First-principles data

compound & symmetry & system & measured & theory & remark & result \\
\hline
Al2C(11-20) surface & P63/mmc & 9.3 Å film & - & r²SCAN & - & surface formation energy 1.74 J m-2 \\
Ti3Pt2PdZn2Al & Amm2 & - & - & r²SCAN+SOC & - & DOS within ~0.2 eV of EF 0.590 states/eV per atom \\
MgAl2GeO6 & C2/c & (001) surface, 10.0 Å film & - & HISS & doubtful: it includes the strain energy of another functional's geometry & surface formation energy 1.18 J m-2 \\
barium molybdate(VI) (BaMoO4) & P21/m & (001) surface, 7.5 Å film & bulk BaMoO4 (scheelite, I41/a): optical gap 4.47 eV (powder, ball-milled 30 min at 850 rpm, crystallite size 27 nm, UV-Vis absorption) & HSE06 & - & calculated Eg (direct) 5.969 eV \\
RhCo2Al4 & R-3m & neutral Rh vacancy (V_Rh), 28-atom cell & - & HSE06 & - & DOS within ~0.4 eV of EF 0.468 states/eV per atom \\
NiTaO4 & I41md & - & - & PBEsol+U & - & max. atomic spin moment ms 1.123 μB \\
RhPdBi4 & P4/mmm & - & - & GGA-PBEsol & - & lowest optical-branch frequency at the BZ center (negative for an imaginary mode) 50.33 cm^-1 \\
SrLaPd2As2 & P-3m1 & Ba substituting for Sr, 1 in 4 & - & r²SCAN & - & DOS within ~0.4 eV of EF 0.307 states/eV per atom \\
InGa2Sb3 & Cmc21 & - & - & GGA-PBEsol & - & volume per atom 30.4 Å3/atom \\
Ti3Sn & - & (110)-oriented film, about 10 Å thick, with Si for the outermost Sn & - & r²SCAN & doubtful & total magnetic moment per atom 0.28 μ_B/atom \\
Pb6S5(110) surface & C2/m & 5.9 Å film & - & N12 & - & work function φ 2.71 eV \\
SrLaTi2O6 & Pmn21 & - & - & r²SCAN & - & cell parameter a 7.837 Å; b-axis lattice constant 5.542 Å; c 5.553 Å \\